According to HSE06@PBE, a freestanding sheet of Mo₄TeS₃Se₄ has a calculated band gap Eg of 1.9 eV. According to HSE03, a freestanding sheet of NbWTe₄ has a calculated band gap Eg of 0.0 eV.